Simulation summary

HSE06 gives SrAg₄Zn [#187] a near-Fermi-level density of states (DOS, window half-width ≈ 0.4 eV) of 0.328 states/eV per atom.

MS0 gives La₂Pd₃Zn₆ [#157] a near-Fermi-level density of states (DOS, window half-width ≈ 0.4 eV) of 0.477 states/eV per atom.